DFT results

formula & space group & theory & formation energy from the elements [eV/atom] \\
\hline
CsBaBi6 & R-3m & DFT (r2SCAN) & -0.3 \\